Simulation summary

AlTiO3F in P42/m was studied in DFT-HSE06, where its calculated smallest direct gap equals 3.93 eV. Within HSE06 without dispersion (on r2SCAN+D4's structures), orthorhombic BiSbSe3 in Pnma (scheme: MBD-FI, parts: layers) is found to have a HSE06 exfoliation energy without dispersion correction of 2.4 meV Å⁻². Within DFT-r2SCAN, InTaSe2 in P-6m2 is found to have a mean atomic volume of 23.9 A^3/atom. The (103) surface of Ru3Si4 in I4122 was studied in DFT-r2SCAN, where its surface formation energy equals 1.06 J m⁻². Within DFT-r2SCAN, Pt3InSn5 in C2/m is found to have a modulus of rigidity of 42 GPa and a Young modulus of 111 GPa. TaPd2 in Immm was studied in DFT (LDA), where its crystallographic density Dx equals 14.63 g cm⁻³, its energy relative to the most stable decomposition products equals -25 meV atom⁻¹ and its total density of states (TDOS) at EF equals 0.57 per eV per atom. Within vdW-DF-cx, BSe in R3m is found to have a crystallographic density Dx of 4.61 g cm⁻³ and an energy relative to the most stable decomposition products of 29 meV atom⁻¹. Within DFT-HSE06, ZnInS2 in P-3m1 is found to have a calculated smallest direct gap of 2.19 eV. Within DFT-r2SCAN, Ga4BN5 in P-4m2 is found to have an ionisation energy of a hydrogen-like donor of 54.2 meV, an orbit radius of a donor electron in the hydrogenic model of 15.0 angstrom and an effective static dielectric constant seen by a point charge of 8.8. Pd5Tl2Ge in Pbam was studied in DFT-r2SCAN, where its crystallographic density Dx equals 12.41 g cm⁻³, its cohesive energy equals 3.86 eV/atom and its total density of states (TDOS) at EF equals 0.357 per eV per atom. LiCu4Ga15As10S10 in P-4 was studied in DFT-r2SCAN, where its total magnetic moment per atom equals 0.00 μB per atom. The (0001) surface of Ta3Al2C2 in R-3m was studied in DFT-r2SCAN (remark: on (0001), nearest to Al), where its DFT-r2SCAN reaction barrier for H2O dissociation from the adsorbed molecular precursor equals 0.33 eV and its r²SCAN transition state energy for dissociative chemisorption of H2O equals -0.56 eV. Sr4Te3Cl2 in P-3m1 was studied in G0W0 with spin-orbit coupling, where its calculated electronic band gap equals 3.51 eV. Within DFT-r2SCAN, Mg2ScO2(BO3) in P2/m is found to have a bulk modulus B of 159 GPa. PtCOI2 in C2/c was studied in r2SCAN+rVV10, where its formation energy per atom equals -0.41 eV/atom. Cd2PI in Pna21 was studied in DFT-r2SCAN, where its formation energy per atom equals -0.40 eV/atom.